Simulation summary

[PBEsol] AuCu2I3 [P3m1], V_Cu^0 defect (site 4 of 4), 36-atom simulation cell, with respect to the elemental phases: formation enthalpy = -0.4 eV
[PET-MAD-S 1.6 (machine-learned potential)] Ag2Na2Cl3Br [Pmm2], Na_Ag^0 defect (next to 6 Cl), 32-atom supercell, +2.4% in-plane biaxial strain, (001)-oriented in the ordered crystal's frame, pure-element reservoirs: formation enthalpy = -3.0 eV
[PBEsol] MgPbZr2S6 [Pm], V_Zr^0 defect, 30-atom simulation cell, with respect to the elemental phases: formation enthalpy = 4.5 eV
[PET-OMat-S (machine-learned potential)] ScCu3In2O6 [C2/m], neutral In vacancy, 36-atom cell, from the pure elements: formation enthalpy = 4.8 eV
[rev-vdW-DF2] SnGe3 [P-4m2], neutral Ge vacancy (next to 2 Ge and 2 Sn), 32-atom cell, Ge-rich (remark: doubtful: it includes the strain energy of another functional's geometry): formation enthalpy = 1.1 eV
[vdW-DF] 2H-MoSe2, Mo_i^0 defect, Se-rich limit, 24-atom supercell (remark: doubtful: it includes the strain energy of another functional's geometry): formation enthalpy = 5.9 eV
[PBE+D3(BJ)] SnC [P6_3mc], Sn_C^0 defect (site 1 of 3), Sn-rich limit, 36-atom supercell (remark: doubtful: it includes the strain energy of another functional's geometry): formation enthalpy = 4.5 eV
[PET-MAD-S 1.6+D3(BJ) (machine-learned potential)] SrCaAsI [Pmm2], V_Sr^0 defect, 32-atom simulation cell, with respect to the elemental phases: formation enthalpy = 3.0 eV
[r2SCAN] ZrTa4C5 [R-3m], Zr_Ta^0 defect (site 2 of 2), 40-atom simulation cell, with respect to the elemental phases: formation enthalpy = -0.6 eV
[r²SCAN+rVV10] In2GaSbAs2 [P3m1], V_Sb^0 defect (next to 3 Ga and 1 In), 36-atom simulation cell, with respect to the elemental phases (remark: doubtful: it includes the strain energy of another functional's geometry): formation enthalpy = 2.6 eV
[LAK] SnGeSSe [R3m], neutral Ge vacancy, 28-atom cell, from the pure elements (remark: doubtful: it includes the strain energy of another functional's geometry): formation enthalpy = -0.7 eV
[RPBE] K4I3Cl [Pm-3m], V_K^0 defect (next to 2 Cl and 4 I), 32-atom simulation cell, with respect to the elemental phases (remark: doubtful: it includes the strain energy of another functional's geometry): formation enthalpy = 4.6 eV
[PBE] HfZr2N3 [P-3m1], V_N^0 defect (site 3 of 3), 36-atom simulation cell, with respect to the elemental phases: formation enthalpy = 3.1 eV
[r²SCAN+rVV10] wurtzite HgS, Ar_i^0 defect, S-rich limit, 36-atom supercell (remark: doubtful: it includes the strain energy of another functional's geometry): formation enthalpy = 2.2 eV
[PET-OMAD-S (machine-learned potential)] C15 ZrMo2, Mo_Zr^0 defect, Mo-rich limit, 24-atom supercell: formation enthalpy = 1.2 eV
[LDA] Mg4GeSiO8 [Ima2], V_O^0 defect (site 5 of 6), 28-atom simulation cell, with respect to the elemental phases (remark: doubtful: it includes the strain energy of another functional's geometry): formation enthalpy = 7.1 eV
[MACE-MPA-0 (machine-learned potential)] MgGeTi2O6 [R3], V_Mg^0 defect, 40-atom simulation cell, with respect to the elemental phases: formation enthalpy = 2.5 eV
[BLYP] layered LiCoO2, V_O^0 defect, 28-atom simulation cell, with respect to the elemental phases: formation enthalpy = 3.3 eV
[PBEsol] GeSiO4 [Cmmm], V_Ge^0 defect, 24-atom simulation cell, with respect to the elemental phases: formation enthalpy = 11.1 eV
[MS2] SnGe [P3m1], V_Sn^0 defect (next to 4 Ge), Sn-rich limit, 32-atom supercell (remark: doubtful: it includes the strain energy of another functional's geometry): formation enthalpy = 1.8 eV
[rSCAN] alpha-Si3N4, V_N^0 defect (site 2 of 4), N-rich limit, 28-atom supercell (remark: doubtful: it includes the strain energy of another functional's geometry): formation enthalpy = 6.4 eV
[PBEsol+D3(BJ)] ZnGaPS [R3m], V_Ga^0 defect, 28-atom simulation cell, with respect to the elemental phases (remark: doubtful: it includes the strain energy of another functional's geometry): formation enthalpy = 5.0 eV
[RPBE] ZrVF6 [I4/mmm], neutral Zr-on-V antisite, 32-atom cell, from the pure elements (remark: doubtful: it includes the strain energy of another functional's geometry): formation enthalpy = 0.7 eV
[PET-OMat-S (machine-learned potential)] MgLaGa [P31m], V_La^0 defect, 27-atom simulation cell, with respect to the elemental phases: formation enthalpy = 2.7 eV